Calculated properties

Calculations on N on O's site in SrCa2O3 (P-3m1) (site 1b at 0 0 0.5, in the growth that favours it most) with r²SCAN with HSE06 band edges yield a defect formation energy at the valence band maximum (q = +2) of -0.42 eV, a defect formation energy at the valence band maximum (q = 0) of 1.22 eV and a defect formation energy at the valence band maximum (q = -1) of 3.72 eV.
With r²SCAN with HSE06 band edges, we obtain for La<sub>Ba</sub> in double perovskite Ba<sub>2</sub>InSbO<sub>6</sub> (at the chemical potential limit most favorable to the defect) (remark: further charges may be stable) a defect formation energy at the valence band maximum (q = +1) of -2.49 eV and a defect formation energy at the valence band maximum (q = 0) of 0.12 eV.
Calculations on Ga<sub>i</sub> in sodium metagallate (Pna2<sub>1</sub>, orthorhombic) (at the chemical potential limit most favorable to the defect) with r²SCAN with HSE06 band edges (remark: further charges may be stable) yield a defect formation energy at the valence band maximum (q = +3) of -5.92 eV, a defect formation energy at the valence band maximum (q = +2) of -3.03 eV and a defect formation energy at the valence band maximum (q = +1) of -0.52 eV.
Calculations on Al<sub>Ti</sub> in TiGeO<sub>4</sub> (P2<sub>1</sub>/c, monoclinic) (at the chemical potential limit most favorable to the defect) with r²SCAN with HSE06 band edges yield a defect formation energy at the valence band maximum (q = 0) of 1.37 eV.
With r²SCAN with HSE06 band edges, we obtain for O<sub>N</sub> in Ag<sub>3</sub>NSeO<sub>3</sub> (R3c, rhombohedral) (host decomposition products as atomic reservoirs) (remark: further charges may be stable; Its formation energy is below zero at every Fermi level, so either the crystal takes up this defect in bulk, or a competing phase that would limit it isn't listed) a defect formation energy at the valence band maximum (q = -1) of 0.46 eV.
With r²SCAN with HSE06 band edges, we obtain for Ce<sub>Li</sub> in Li<sub>4</sub>UO<sub>5</sub> (I4/m, tetragonal) (at the chemical potential limit most favorable to the defect) (remark: further charges may be stable) a defect formation energy at the valence band maximum (q = +1) of -0.06 eV.
Calculations on O<sub>i</sub> in Ca<sub>6</sub>HfO<sub>8</sub> (Fm-3m, cubic) (at the chemical potential limit most favorable to the defect) with r²SCAN with HSE06 band edges yield a defect formation energy at the valence band maximum (q = 0) of 2.06 eV.
Calculations on Ge<sub>i</sub> in Ca<sub>2</sub>Ge<sub>7</sub>O<sub>16</sub> (P-4b2, tetragonal) (at the chemical potential limit most favorable to the defect) with r²SCAN with HSE06 band edges (remark: further charges may be stable) yield a defect formation energy at the valence band maximum (q = +1) of -0.56 eV.
With r²SCAN with HSE06 band edges, we obtain for Ge<sub>Sb</sub> in CsSb(PO<sub>4</sub>)<sub>2</sub> (P-3, trigonal) (at the chemical potential limit most favorable to the defect) (remark: further charges may be stable) a defect formation energy at the valence band maximum (q = 0) of 0.89 eV.
Calculations on Gd<sub>Pb</sub> in ordered PbZr<sub>0.75</sub>Ti<sub>0.25</sub>O<sub>3</sub> (P1, triclinic) (1a (0, 0, 0), allowed μ<sub>i</sub> giving the lowest defect ΔH<sub>f</sub>) with r²SCAN with HSE06 band edges (remark: further charges may be stable) yield a defect formation energy at the valence band maximum (q = +1) of -1.64 eV and a defect formation energy at the valence band maximum (q = 0) of 1.57 eV.
With r²SCAN with HSE06 band edges, we obtain for Si<sub>V</sub> in hafnium vanadate (Pa-3, cubic) (at the chemical potential limit most favorable to the defect) (remark: further charges may be stable) a defect formation energy at the valence band maximum (q = 0) of 2.13 eV and a defect formation energy at the valence band maximum (q = -1) of 3.56 eV.
Calculations on Sc on V's site in ScVO2(SeO3)2 (P21/c) (in the growth that favours it most) with r²SCAN with HSE06 band edges (remark: further charges may be stable) yield a defect formation energy at the valence band maximum (q = -1) of 5.55 eV, a defect formation energy at the valence band maximum (q = -2) of 7.76 eV and a defect formation energy at the valence band maximum (q = -3) of 11.30 eV.
Calculations on La<sub>Ba</sub> in walstromite (BaCa<sub>2</sub>Si<sub>3</sub>O<sub>9</sub>) (at the chemical potential limit most favorable to the defect) with r²SCAN with HSE06 band edges (remark: further charges may be stable) yield a defect formation energy at the valence band maximum (q = +1) of -3.44 eV.
Calculations on Cl<sub>O</sub> in silver fluorophosphate (C2/c, monoclinic) (at (0.15, 0.15, 0.11), Wyckoff 8f, defect E<sub>form</sub> minimized over allowed chemical potentials) with r²SCAN with HSE06 band edges yield a defect formation energy at the valence band maximum (q = +1) of 0.68 eV.
With r²SCAN+rVV10 with HSE06 band edges, we obtain for interstitial Cd in MgCd3S4 (P-43m) (in the growth that favours it most) (remark: further charges may be stable) a defect formation energy at the valence band maximum (q = +2) of -2.06 eV and a defect formation energy at the valence band maximum (q = +1) of 0.47 eV.
Calculations on Pr<sub>Ba</sub> in double perovskite barium magnesium tungstate (at the chemical potential limit most favorable to the defect) with r²SCAN with HSE06 band edges (remark: further charges may be stable) yield a defect formation energy at the valence band maximum (q = +1) of -3.07 eV and a defect formation energy at the valence band maximum (q = 0) of 0.57 eV.